According to rev-vdW-DF2//r2SCAN+rVV10, hexanethiol adsorbed on amorphous SiO2 film surface with an areal OH density of 4.1/nm² (1.45 nm² cell) (remark: not checked against measurements; one patch of a glass that a learned potential made; the slab has a lower form) has a molecular adsorption energy (negative if bound) of -0.99 eV.

At the harmonic transition-state theory on rev-vdW-DF2 level, *CH2CHCCH2 → *CH2CHCCH + *H over Mo(110) (remark: this method missed its lab check on barriers) shows a log10 of the forward rate constant in s⁻¹ (200 °C) of 11.3, a log10 of the forward rate constant in s⁻¹ (300 °C) of 11.6, a log10 of the forward rate constant in s⁻¹ (400 °C) of 11.9 and a log10 of the backward rate constant in s⁻¹ (300 °C, per site at unit coverages) of 4.4.

At the rev-vdW-DF2 level, OH* → H* + O* on Al/Rh-terminated RhAl(110) shows a O-H distance in the transition state (breaking bond) of 1.29 Å, a magnitude of the transition state's imaginary frequency (rigid slab) of 1258 cm-1, a net Bader charge on the adsorbate in the transition state of -1.18 e and a zero-point correction to the forward barrier of -0.17 eV.

At the r2SCAN+rVV10 level, AlN(10-10), with one F on each top Al and one H on each top N, after adsorbing 4.3 HF per nm² (0.93 nm² cell) (remark: a rebuilt layer, which a real surface needn't reach; from a provisional projection) shows a mean H-N ICOHP (added H bonded to 1 N) of -8.81 eV and a mean H-N bond order ICOBI (added H bonded to 1 N) of 0.84.

At the r2SCAN+rVV10 level, the etch step (*N)SnF3 + HF(g) + H2O(g) → *NH + H2O(g) + SnF4(g) (HF breaking the last Sn-N back bond, with H2O as the proton's relay; once the site has reacted with 2 HF; Sn in place of the reacting Si atom; the site also has a dative bond to *NH; the site also has a dative bond to *NH2) on (0001)-oriented β-Si3N4 covered by NH2 and NH species at respective areal densities of 6.0 and 6.0 per nm² (1.50 nm² cell) shows a length of the new N-H bond in the product of 1.02 Å.

According to r2SCAN+rVV10 with HSE06 band edges, Ti at the W position in 2H-tungsten(IV) selenide (remark: less sure for a partly filled d or f shell; this method missed its lab check) has a transition level above valence band (-1/-2) of 0.81 eV and a transition level below conduction band (-1/-2) of 0.69 eV.

At the DFT (PBEsol) level, BaZn2 in C2/c (r2SCAN structure, axes c < b < a) (remark: in the main functional it relaxed into a higher symmetry) shows a product ρλ of resistivity and mean free path (constant mean free path, from the conductivity's mean over directions) of 20.2 ×10⁻¹⁶ Ω m².

At the DFT (PBEsol) level, titanium disilicide in Fddd, #70 (C54 structure, axes b < a < c, in biaxial tension in (010), equal strains in the plane, free along its normal) shows a mean in-plane true stress (at 0.8% biaxial strain) of 2.99 GPa, a mean in-plane true stress (at 2% biaxial strain) of 7.04 GPa, a mean in-plane true stress (at 4% biaxial strain) of 12.7 GPa, a mean in-plane true stress (at 6% biaxial strain) of 17.0 GPa and a mean in-plane true stress (at 8% biaxial strain) of 20.1 GPa.

At the DFT (PBEsol) level, hydrogen interstitial at the 60-degree dislocation with a 1/2⟨110⟩ Burgers vector in iridium in Fm-3m, #225 (Burgers vector 1/2⟨110⟩, line along ⟨110⟩, glide plane (111), one defect per 8.1 Å of line) (remark: the same calculation in r2SCAN missed its lab check in other metals) shows a binding energy to the dislocation (positive if they attract) of 0.51 eV.

According to r2SCAN+rVV10, methanol on the bare GaAs(110) surface (coverage 0.74 per nm², intact) has a shortest bond from adsorbate O to surface Ga of 2.09 Å, a largest change in C-O bond length on adsorption of 0.022 Å, a largest change in O-H bond length on adsorption of 0.020 Å and a largest change in C-H bond length on adsorption of -0.007 Å.

According to r2SCAN meta-GGA, a Ga atom (bonded to 5 O; 3.38 Å from the defect) at interstitial H (charge -1; as a hydroxyl; nearest metals Ga at 2.5 Å, Ga at 2.6 Å, Ga at 2.6 Å, In at 2.7 Å and Ga at 3.4 Å) in amorphous InGaZnO_x (In/Ga/Zn molar ratio 1/2/1) (remark: such values missed their lab check; a learned potential made the glass; metals trap two of the electrons, and in HSE06 such forms are almost never as stable as charge +1; includes a lasting rearrangement of the glass) has a quadrupole coupling C_Q of ⁷¹Ga of 8.5 MHz and a field-gradient asymmetry η of 0.35.

According to rev-vdW-DF2, Rh(acac)2 adsorbed on Rh(111) (acac: acetylacetonate) has a net Bader charge on the adsorbate of -0.64 e, a work function change on adsorption (one adsorbate per 1.57 nm²) of -1.10 eV and a highest harmonic wavenumber of the adsorbate of 3038 cm-1.

At the DFT (PBEsol) level, I on C's site in 4H-SiC in P63mc (4H polytype, hexagonal (h) C site, charge +3) (remark: from a small supercell, whose images affect the defect strongly) shows a distance from I to Si (the 3 nearest Si) of 2.39 Å, a stretching force constant between I and Si (the 3 nearest Si) of 11.0 eV/Å², a distance from I to Si (the 4th nearest Si) of 2.41 Å and a stretching force constant between I and Si (the 4th nearest Si) of 9.7 eV/Å².

At the r2SCAN meta-GGA level, wurtzite AlN with La on 8.33% of the cation sites ((0001) film at -3% biaxial strain, one quasi-random Al44La4N48 cell) (remark: the same calculation in r2SCAN+rVV10 missed its lab check) shows an electromechanical coupling kt² of 2.4 %.

At the ωB97M-V//ωB97X-D3(BJ) level, electron-impact cracking of CuF(OH) gas to CuF⁺ + OH + 2e⁻ (remark: not checked against measurements) shows a thermochemical threshold energy at 0 K of 13.15 eV.

According to PBE0-D3(BJ)//ωB97X-D3(BJ), the gas-phase dissociative ionization e⁻ + MgClBr → MgCl⁺ + Br + 2 e⁻ (remark: not checked against measurements) has a thermochemical threshold energy at 0 K of 11.84 eV.